FrBrCl [C2/m], under 1 GPa / r2SCAN / theoretical minimum direct band gap: 2.653 eV
TiNi2Al3 [P4/mmm] / PBEsol / density of electronic states g(E) within roughly 0.4 eV on either side of the Fermi level: 0.569 states/eV per atom
YTaN2O [Ima2] / PBEsol / electron effective mass m*: 0.46 mₑ
KAcPb2Se4 [I4/mmm] / PBEsol / Debye temperature from elastic constants: 198.6 K
Cd4HgSe2Te3 [R3m] / PET-MAD-S 1.6+D3(BJ) (machine-learned potential) / formation enthalpy: -0.53 eV atom⁻¹
Ge3CO8 [C2] / PBEsol / ε(0): 5.6
Ba2PtCu [Amm2] / r2SCAN / incompressibility: 30 GPa
MgZrCu4 [F-43m] / MS-PBEl / average volume per atom: 14.3 A^3/atom
Mg3Sc3Rh2 [P-62m] / LDA / density of electronic states g(E) within roughly 0.2 eV on either side of the Fermi level: 0.694 states/eV per atom
K2AcYSe4 [P2/m] / PBEsol / ε(0): 13.0
TiCu3Al2 [P4/mmm] / r2SCAN / density of electronic states g(E) within roughly 0.2 eV on either side of the Fermi level: 0.313 states/eV per atom / degree of spin polarisation around EF: 4.65 % / Voigt–Reuss–Hill shear modulus: 71.87 GPa / modulus of elasticity (Hill average): 183.8 GPa / second-order elastic constant C11: 199.4 GPa / second-order elastic constant C12: 99.88 GPa
Hf2NbC3 [P-3m1], uniaxially strained by +0.8% along [0001] / PBEsol / average volume per atom: 11.8 A^3/atom
MoPt6Zn [P4/mmm] / PBEsol / second-order elastic constant C33: 362.1 GPa / second-order elastic constant C44: 124.9 GPa / ν (Hill average): 0.325 / polycrystalline longitudinal elastic wave velocity vl: 4.667 km/s / vt (polycrystal): 2.377 km/s / Debye temperature from elastic constants: 323.2 K
GaAlB2N4 [R3m], +0.5% biaxial strain in the (0001) plane / r2SCAN / length of lattice vector a: 2.882 Å / c: 28.26 Å / volumetric mass density: 4.274 g/cm³ / avg. NN distance rNN: 1.665 Å / shortest Ga–neighbor distance in the first coordination shell: 1.864 Å / d_max from Ga to its first coordination shell: 1.933 Å
Rh2PtAl3 [P4/mmm] / PBEsol / density of electronic states g(E) within roughly 0.4 eV on either side of the Fermi level: 0.420 states/eV per atom / Γ-point frequency of the computational cell's topmost phonon branch: 358.8 1/cm
MgHg2Zn2Te5 [I-4m2] / PBEsol / average volume per atom: 31.5 A^3/atom
MoPdSe4 [P21/c] / SevenNet-l3i5 (machine-learned potential) / formation enthalpy: -0.26 eV atom⁻¹
FrBaF3 [R3c] / r2SCAN+SOC / formation enthalpy: -3.57 eV atom⁻¹
InAl2P2Sb [I-4m2] / PET-OMat-S (machine-learned potential) / incompressibility: 61 GPa
Ca2HgO3 [R-3m] / PBEsol / direction-averaged n(0): 2.076 / ne − no: 0.212
Lu3ScZn2In2 [I4mm] / r2SCAN+D3(BJ)-ATM / formation enthalpy: -0.47 eV atom⁻¹
HfTiSi2 [Amm2] / r2SCAN+SOC / formation enthalpy: -0.80 eV atom⁻¹
Ti3TaN2 [Imm2] / PET-OMat-S (machine-learned potential) / Voigt–Reuss–Hill shear modulus: 83.34 GPa / modulus of elasticity (Hill average): 217.3 GPa / ν (Hill average): 0.304 / polycrystalline longitudinal elastic wave velocity vl: 6.277 km/s / vt (polycrystal): 3.332 km/s / Debye temperature from elastic constants: 471.5 K
Ga2BNP2 [Cm] / PBEsol / formation enthalpy: -0.34 eV atom⁻¹
KInSe [Cmcm], on the lattice of KAuSe / PBEsol / softest optical mode frequency at q = 0 (negative if unstable): -77.75 1/cm
BaRhO2 [Cmcm] / HSE06 (remark: doubtful: it includes the strain energy of another functional's geometry) / formation enthalpy: -1.77 eV atom⁻¹
Cu2HgPbSe4 [I-42m] / BLYP (remark: doubtful: it includes the strain energy of another functional's geometry) / formation enthalpy: -0.19 eV atom⁻¹
CsKAgF5 [Pmmm] / rVV10 / density of electronic states g(E) within roughly 0.4 eV on either side of the Fermi level: 0.431 states/eV per atom
In3AlP4 [R3m] / PET-OMAD-S (machine-learned potential) / directionally averaged lattice thermal conductivity κL at room temperature: 28.15 W/m·K / κL (⊥ c, 300 K): 32.52 W/m·K / directionally averaged lattice thermal conductivity at room temperature without isotope scattering: 28.26 W/m·K
NbRuIrCo [Pmmm] / HSE06 / vt (polycrystal): 3.616 km/s / Debye temperature from elastic constants: 501.7 K
monoclinic WP2, +3% [100] uniaxial strain, lateral dimensions fixed / LDA / density of electronic states g(E) within roughly 0.2 eV on either side of the Fermi level: 0.322 states/eV per atom
Cd2ZnS2Te [I-4m2] / LDA / average volume per atom: 25.0 A^3/atom